Q: What does r2SCAN+rVV10 on r2SCAN geometries give for cleavage along a (111) plane decorated with H interstitials in iridium [Fm-3m] (hydrogen sheet concentration 5.21/nm², equivalent to 1 in every 3 primitive planar cells, neutral supercell, split at an interlayer distance of 2.22 Å)?
A: The change in relaxed ideal work of fracture per H atom (energy at the new surface minus that in the bulk, negative if embrittling) is -1.62 eV and the relative change in relaxed work of separation with respect to the pure crystal is -22.8 %.